Computed values

The (001) surface of Pt<sub>2</sub>GaSi (P2<sub>1</sub>/m) (6.2 Å film) was studied in MS1, where its N(E) within ~0.2 eV of E<sub>F</sub> equals 0.374 states/eV per atom.